First-principles data

* monoclinic HfO$_2$ [No. 14], complex of Sn substituting for Hf and a N interstitial defect, spin-1/2 center with charge +2 and roughly C1 symmetry: r2SCAN on HSE06 geometries spin population summed over all Hf atoms 0.01 electrons, spin population summed over all N atoms 0.65 electrons, spin population summed over all O atoms 0.33 electrons, spin population summed over all Sn atoms 0.01 electrons
* ordered Hf$_{0.5}$Zr$_{0.5}$O$_2$ [No. 7], complex of La substituting for Zr and W substituting for Hf, polar o-phase, layer-ordered Hf/Zr (alternating (001) planes), q = -3, S = 1 state, quasi-C1 symmetry: r2SCAN on HSE06 geometries spin population summed over all Hf atoms 0.08 electrons, spin population summed over all La atoms 0.01 electrons, spin population summed over all O atoms 0.46 electrons, spin population summed over all W atoms 1.46 electrons, spin population summed over all Zr atoms -0.01 electrons